## ordered ZnSe<sub>0.25</sub>S<sub>0.75</sub> [I-42m]
r2SCAN+rVV10 results
bulk modulus B: 78 GPa

## AlHf<sub>2</sub>Si<sub>2</sub> [Immm]
r2SCAN+rVV10 results
bulk modulus B: 151 GPa

## Pd<sub>4</sub>Fe<sub>3</sub>(31-1) surface [C2/m]
RPBE results
E<sub>ad</sub> of H using RPBE: -0.26 eV
E<sub>ad</sub> of S using RPBE: -1.404 eV
DFT-RPBE ΔΔE_ads(H − S): 1.14 eV

## HgMgSi<sub>2</sub>As<sub>4</sub> [I-4], H interstitial (H<sub>i</sub>)
r2SCAN, against HSE06's band edges results
donor level below the CBM: 0.45 eV
depth of the defect's deepest level from the nearer band edge: 0.45 eV
acceptor charge transition level referenced to the VBM: 1.03 eV
formation energy of interstitial H⁺ with the Fermi level at the valence band maximum: 0.65 eV